Simulation summary

TaWSe₄, ultrathin sheet, uniaxial Δa/a_0 = +4.8%, with a the shortest lattice vector
functional: PBE
electron work function: 5.33 eV

HfTiSe2Te2, sheet
functional: HSEsol
remark: doubtful: this k-mesh is coarse for a metal
electron work function: 4.79 eV

NbW₂S₆, ultrathin sheet, uniaxial Δa/a_0 = -1.2%, with a the shortest lattice vector
functional: PBE
electron work function: 5.80 eV

MoReS₂Te₂, ultrathin sheet
functional: PBE
remark: doubtful
electron work function: 3.68 eV

HfZrSe₂Te₂, ultrathin sheet
functional: PBE
electron work function: 4.98 eV

TiVHfS6, sheet
functional: PBEsol
electron work function: 5.76 eV

MnSiS₃, ultrathin sheet
functional: PBE
remark: doubtful
electron work function: 4.53 eV

HfSnS₂Se₂, ultrathin sheet
functional: r2SCAN
remark: doubtful
electron work function: 6.25 eV